Simulation summary

Compound; Space group; Theory; Mean atomic volume [A^3/atom]
Bi3AlS6; Cmc21; r2SCAN+rVV10; 24.3